Simulation summary

crystal  symmetry  method  bulk modulus [GPa]
Zr4LiC2Bi  P-6m2  MACE-MPA-0 (machine-learned potential)  67